With B3LYP-D4/C-PCM with 12 explicit outer waters, we obtain for the monoanion [NbOCl(OH)3(H2O)]⁻ in water solution (octahedral, spin multiplicity 1) a mean bond length ⟨Nb–Cl⟩ of 2.982 Å, a mean Nb=O distance of 1.756 Å, an average Nb–O distance to the hydroxo ligands of 1.961 Å, a d_avg(Nb–OH₂) of 2.217 Å, a number of H-bonds donated to outer-shell waters of 5 and a count of accepted hydrogen bonds from outer-sphere water of 7. With B3LYP-D4/C-PCM with 12 explicit outer waters, we obtain for the water-solvated [NbCl5(H2O)] complex (octahedral, spin multiplicity 1) a mean bond length ⟨Nb–Cl⟩ of 2.367 Å, a d_avg(Nb–OH₂) of 2.048 Å, a number of H-bonds donated to outer-shell waters of 2 and a count of accepted hydrogen bonds from outer-sphere water of 1. Calculations on the monoanion [NbCl6]⁻ in water solution (octahedral, spin multiplicity 1) with B3LYP-D4/C-PCM with 12 explicit outer waters yield a mean bond length ⟨Nb–Cl⟩ of 2.380 Å, a number of H-bonds donated to outer-shell waters of 0.00 and a count of accepted hydrogen bonds from outer-sphere water of 2. With B3LYP-D4/C-PCM with 12 explicit outer waters, we obtain for aqueous [NbOCl2(OH)(H2O)2] (octahedral, singlet) a mean bond length ⟨Nb–Cl⟩ of 2.471 Å, a mean Nb=O distance of 1.736 Å, an average Nb–O distance to the hydroxo ligands of 1.877 Å, a d_avg(Nb–OH₂) of 2.254 Å, a number of H-bonds donated to outer-shell waters of 5 and a count of accepted hydrogen bonds from outer-sphere water of 4.